Simulation summary

According to r2SCAN and r2SCAN+rVV10, BaAgScTe3 (P21/m) has a static k value of 16.6.
According to r2SCAN and HSE06, VBaTeO6 (P-31c, trigonal) has an ion-clamped dielectric constant of 3.64, an ε0 − ε∞ of 8.10, an index of refraction of 1.91, a Δn of 0.244, a sub-gap reflectivity R of 0.097 and a clamped-ion polarisability of 15.0 Å³ per formula unit.
When CaMgSiO4 (Pnma) is measured, the refractive index is 1.65 (monticellite, at 589 nm, single value) and the size of the birefringence is 0.017 (monticellite, at 589 nm). At the r²SCAN level, monticellite (calcium magnesium orthosilicate) (Pnma, orthorhombic) shows an ion-clamped dielectric constant of 2.75, an ε0 − ε∞ of 4.50, an index of refraction of 1.66, a Δn of 0.004, a sub-gap reflectivity R of 0.061 and a clamped-ion polarisability of 7.48 Å³ per formula unit.
At the r2SCAN+U level, FeRb3F6 (Fm-3m, cubic) (remark: has imaginary modes) shows a minimum phonon frequency (negative if imaginary) of -81 cm^-1 and a maximum phonon wavenumber of 543 cm^-1.
According to r2SCAN + SOC, p-type carriers in calcite-type zinc(II) carbonate has a thermoelectric power (TEP) at 600 K with doping of 1e+18 per cubic centimetre of 804 uV/K, a thermoelectric power (TEP) at 600 K with doping of 1e+19 per cubic centimetre of 605 uV/K, a thermoelectric power (TEP) at 600 K with doping of 1e+20 per cubic centimetre of 408 uV/K and a thermoelectric power (TEP) at 600 K with doping of 1e+21 per cubic centimetre of 214 uV/K.
At the r²SCAN level, K2Cr2O7 (C2/c) shows a maximum phonon wavenumber of 1046 cm^-1, a maximum longitudinal phonon frequency at the Gamma point of 1046 cm^-1, a mean phonon frequency of 373 cm^-1, a first-moment Debye temperature of 715 K, a max. phononic bandgap width of 190 cm^-1 and a vibrational zero-point energy of 69.3 meV per atom.
According to r2SCAN+rVV10, Bi3Ba4KO (I4/mcm, tetragonal) has an rms atomic displacement of potassium per Cartesian direction at 298 K of 0.175 angstrom, an rms atomic displacement of barium per Cartesian direction at 298 K of 0.117 angstrom, an rms atomic displacement of bismuth per Cartesian direction at 298 K of 0.118 angstrom and an rms atomic displacement of oxygen per Cartesian direction at 298 K of 0.122 angstrom.
According to r²SCAN, TaRhO4 (I41md, tetragonal) has a longitudinal piezoelectric e constant maximised over direction of 0.73 C m⁻², an effective d33 along the optimum direction of 2.3 pC/N, a maximum shear piezoelectric charge constant of 5.1 pC/N, a magnitude of the hydrostatic piezoelectric coefficient dh of 1.5 pC/N, a max. longitudinal piezo voltage constant g of 13.0 mV m/N and a max. thickness-mode k² of 0.8 %.
At the r2SCAN+rVV10 level, Ba2MgSe3 (Pnma) (at 300 K) shows a median heat-carrier speed in the most thermally conductive direction of 1.3 km/s and a κ-weighted median phonon lifetime for transport along the most conductive direction of 9.8 ps.
According to HSE06 + SOC, electron transport in WCaSrBaO6 (P-1, triclinic) has a thermoelectric power (TEP) at 600 K with doping of 1e+18 per cubic centimetre of -693 uV/K, a thermoelectric power (TEP) at 600 K with doping of 1e+19 per cubic centimetre of -495 uV/K, a thermoelectric power (TEP) at 600 K with doping of 1e+20 per cubic centimetre of -302 uV/K and a thermoelectric power (TEP) at 600 K with doping of 1e+21 per cubic centimetre of -134 uV/K.
At the r²SCAN level, BaSrGe (Pnma) shows a dν/dP of the highest-wavenumber mode of 5.9 cm-1/GPa, a mode Grüneisen parameter of the highest-frequency phonon of 1.20, a lowest mode Grüneisen parameter γi, excluding modes below 50 cm-1 of 0.4 and a bulk modulus of 28 GPa.
At the r²SCAN level, CsNi(CN)2Cl (I4/mmm) shows a maximum phonon wavenumber of 2229 cm^-1, a mean phonon frequency of 428 cm^-1, a first-moment Debye temperature of 821 K, a max. phononic bandgap width of 1608 cm^-1, a vibrational zero-point energy of 79.6 meV per atom and a gravimetric heat capacity at constant volume (298 K) of 0.488 J g⁻¹ K⁻¹.
At the r²SCAN level, CdHgMg2S4 (I-42m, tetragonal) shows a Mg phonon band center of 256 cm^-1, a Hg phonon band center of 57 cm^-1, a Cd phonon band center of 99 cm^-1 and a S phonon band center of 241 cm^-1.
At the r²SCAN level, β-ThNa2F6 (remark: signs depend on the cell's orientation) shows a SHG coefficient d11 of -0.37 pm/V.
At the r²SCAN level, SrMgP2O7 (P21/c) shows a vibrational Helmholtz free energy at 50 K of 91 meV per atom, a vibrational Helmholtz free energy at 100 K of 90 meV per atom, a vibrational Helmholtz free energy at 200 K of 82 meV per atom, a vibrational Helmholtz free energy at 298 K of 67 meV per atom, a vibrational Helmholtz free energy at 600 K of -7 meV per atom and a vibrational Helmholtz free energy at 1000 K of -158 meV per atom.
At the HSE06 + SOC level, electrons in AgMg2AlTe4 (I-42m) shows a maximum PF/τ at 300 K with a Seebeck coefficient of at least 100 μV/K in magnitude of 1.6 ×10¹⁰ W/(m K² s) and a maximum PF/τ at 600 K with a Seebeck coefficient of at least 100 μV/K in magnitude of 25 ×10¹⁰ W/(m K² s).
At the r2SCAN + SOC level, Ag2GeP2 (I-42d, tetragonal) (remark: The undoped crystal's own electrons and holes change the coefficient by 10 μV/K or more up to 10¹⁹ per cm³ at 300 K, up to 10¹⁹ at 600 K and up to 10²⁰ at 900 K, and the second set's often at heavier doping and lower temperature too. Those values, of which some even have their sign reversed, hang on the overlap, and on giving electrons and holes the same relaxation time. r2SCAN can close a real gap. HSE06 gives these bands a gap of 0.19 eV) shows an intrinsic Seebeck coefficient along the a axis at 300 K of -84 uV/K, an intrinsic Seebeck coefficient along the a axis at 600 K of -86 uV/K, an intrinsic Seebeck coefficient along the a axis at 900 K of -83 uV/K, an intrinsic c-axis thermopower at 300 K of 114 uV/K, an intrinsic c-axis thermopower at 600 K of 120 uV/K and an intrinsic c-axis thermopower at 900 K of 114 uV/K.
At the r2SCAN+U level, SrMo2O16P4 (P21/c, monoclinic) shows a mean Sr on-site force constant of 81 N/m, a mean Mo on-site force constant of 647 N/m, a mean P on-site force constant of 1004 N/m and a mean O on-site force constant of 361 N/m.
According to r²SCAN, SrAl2O7B2 (R-3c, rhombohedral) has a Sr phonon band center of 127 cm^-1, an Al phonon band center of 487 cm^-1, a B phonon band center of 918 cm^-1 and an O phonon band center of 504 cm^-1.
According to r2SCAN+rVV10, Sr5SeS4 (C2/m, monoclinic) has a ΔE_hull of 5 meV per atom, a cohesion energy of 4.94 eV/atom and a volumetric mass density of 3.85 g/cm^3.
According to r2SCAN + SOC, p-type carriers in C12H8FeN10 (C2/m, monoclinic) has a thermoelectric power (TEP) at 600 K with doping of 1e+18 per cubic centimetre of 729 uV/K, a thermoelectric power (TEP) at 600 K with doping of 1e+19 per cubic centimetre of 530 uV/K, a thermoelectric power (TEP) at 600 K with doping of 1e+20 per cubic centimetre of 332 uV/K and a thermoelectric power (TEP) at 600 K with doping of 1e+21 per cubic centimetre of 129 uV/K.
At the HSE06 + SOC level, electron transport in Cu2SnS3 (dicopper tin trisulfide) (Cmc21, orthorhombic) shows a thermoelectric power (TEP) at 600 K with doping of 1e+18 per cubic centimetre of -338 uV/K, a thermoelectric power (TEP) at 600 K with doping of 1e+19 per cubic centimetre of -161 uV/K and a thermoelectric power (TEP) at 600 K with doping of 1e+20 per cubic centimetre of -65 uV/K.
At the r2SCAN + SOC level, electron transport in monoclinic WNb12O33 shows a thermoelectric power (TEP) at 300 K with doping of 1e+18 per cubic centimetre of -508 uV/K, a thermoelectric power (TEP) at 300 K with doping of 1e+19 per cubic centimetre of -312 uV/K, a thermoelectric power (TEP) at 300 K with doping of 1e+20 per cubic centimetre of -130 uV/K and a thermoelectric power (TEP) at 300 K with doping of 1e+21 per cubic centimetre of -19 uV/K.
At the r2SCAN + SOC level, holes in CuHg2BSe4 (I-4) (remark: The undoped crystal's own electrons and holes change the coefficient by 10 μV/K or more up to 10¹⁹ per cm³ at 300 K, up to 10²⁰ at 600 K and up to 10²⁰ at 900 K, and the second set's often at heavier doping and lower temperature too. Those values, of which some even have their sign reversed, hang on the gap, and on giving electrons and holes the same relaxation time. r2SCAN usually makes a gap too narrow) shows a thermoelectric power (TEP) at 300 K with doping of 1e+18 per cubic centimetre of -51 uV/K, a thermoelectric power (TEP) at 300 K with doping of 1e+19 per cubic centimetre of 213 uV/K, a thermoelectric power (TEP) at 300 K with doping of 1e+20 per cubic centimetre of 156 uV/K and a thermoelectric power (TEP) at 300 K with doping of 1e+21 per cubic centimetre of 74 uV/K.